Simulation summary

AM05 run on Ag3Te2 (space group P-421m), (101) surface, 8.3 Å film (remark: doubtful: it includes the strain energy of another functional's geometry) finished: surface energy = 0.28 J/m²
r²SCAN run on WNa3O3F3 (space group R3), neutral V_Na (site 2 of 3), 30-atom host supercell, chemical potentials taken from the elemental phases finished: formation energy = 6.05 eV
LDA run on IrMgO4 (001) surface (space group P2_1/c), slab thickness = 10.0 Å (remark: doubtful: it includes the strain energy of another functional's geometry) finished: surface energy = 1.77 J/m²
PET-OMat-S (machine-learned potential) run on Al5Ni2Co2Ir (space group P4mm), neutral Ir_Ni (next to 8 Al, 1 Co, 1 Ir and 4 Ni), 40-atom host supercell, chemical potentials taken from the elemental phases finished: formation energy = -0.51 eV
PET-OMat-S (machine-learned potential) run on 1T-platinum ditelluride, Fe_Pt, 1/9 substitution finished: substitution energy = 1.00 eV
optB86b-vdW run on Fe3As (space group P63/mmc), (10-10) surface, 4.3 Å film finished: magnetic moment = 1.64 μB per atom
r²SCAN run on Hf2Se3 (space group R-3), neutral Hf vacancy (site 1 of 3), 30-atom cell finished: mean outward shift of the defect site's first shell of neighbours = 0.009 Å, largest shift of a host atom = 0.090 Å
OFR2 run on ordered Sc0.625In0.375N (space group Fmm2), neutral V_Sc (site 4 of 4), 32-atom host supercell, chemical potentials taken from the elemental phases (remark: doubtful: it includes the strain energy of another functional's geometry) finished: formation energy = 9.15 eV
PBEsol run on Y4Ru6SiGe9 (space group P-1), close pair finished: interaction energy of the pair (negative for attraction) = -0.004 eV
HISS run on WNb4C2N3 (space group P3m1), Si_C (site 2 of 2), with 25% silicon finished: density of states within about 0.4 eV of the Fermi level = 0.212 states/eV per atom
PBEsol run on ordered Ge0.75Si0.25 (001) surface (space group P2_1/m), 13.0 Å film with H-terminated surfaces finished: surface energy relative to the bulk and H2 molecules = 0.300 J/m²
r²SCAN run on FePt2Zn (space group P4/mmm), Cr substituting for Fe, 1 in 8 finished: substitution energy = 0.30 eV